Calculations on Si₃AsTe₆ in P2₁/m with r2SCAN+rVV10 yield a modulus of elasticity in shear of 14 GPa and a modulus of elasticity of 35 GPa.

With the study of doping limits (r2SCAN+rVV10, against HSE06's band edges), we obtain for CdGe₂O₅ in P1̄ an n-type doping limit below the conduction band minimum of -0.67 eV, a p-type Fermi-level pinning energy above the valence-band maximum of 1.20 eV and a lower of the n-type and p-type doping limits of -0.67 eV.

Calculations on YOS in Cmce with r2SCAN meta-GGA yield a net magnetization of 0.00 μB/atom.

With r2SCAN meta-GGA, we obtain for Zr₃CAs in Cmcm an E_f of -1.10 eV atom⁻¹.

With r2SCAN meta-GGA, we obtain for half-Heusler ScNiSb in F4̄3m a modulus of elasticity in shear of 74 GPa and a modulus of elasticity of 183 GPa.

With r2SCAN meta-GGA, we obtain for a dilute Tc solute in ScZr6N8 in Fm-3m an enthalpy of dissolution per Tc atom of 0.50 eV, a heat of solution of technetium at its solubility limit of 0.50 eV and a Tc-induced volume change per dopant atom of -1.8 Å^3.

Calculations on Ag₈Zn₃Sc₄TiF₂₈ in Pm with r2SCAN meta-GGA yield a net magnetization of 0.00 μB/atom.

With r2SCAN meta-GGA, we obtain for Hf6Co23 in Fm-3m a net magnetization of 1.15 μB/atom. Measurements on Hf6Co23 (Fm-3m) find a saturation moment per atom of 0.523 μB (Th6Mn23 type).

Calculations on CdZn2S3 in Cmc21 with a fit to the RPA's screening (on r2SCAN's bands) yield a range-separation parameter of the model dielectric function of 1.27 Å⁻¹.

With r2SCAN meta-GGA, we obtain for MgInGaO₄ (210) in P4₁22 a surface energy σ of 1.55 J/m^2.

Calculations on Ba2Sb2O7 in Imma with DD-RSH-CAM with spin-orbit coupling yield a calculated DD-RSH-CAM minimum direct gap minus fundamental gap of 0.36 eV.

With r2SCAN meta-GGA, we obtain for ThMg15 in P-6m2 an E_f of 0.05 eV atom⁻¹.

Calculations on NbCoAs in Pnma with GGA-PBEsol yield a bulk elastic modulus of 230 GPa.

Calculations on silver tricyanomethanide (AgC₄N₃) in Ima2 with DD-RSH-CAM with spin-orbit coupling yield a calculated DD-RSH-CAM minimum direct gap minus fundamental gap of 0.10 eV.

Calculations on FeCr₄Sn₃(PO₄)₈ in Cm with r2SCAN+U yield an E_f of -2.28 eV atom⁻¹.

With r2SCAN meta-GGA, we obtain for Cu2GaBS4 in I-4 a modulus of elasticity in shear of 50 GPa and a modulus of elasticity of 129 GPa.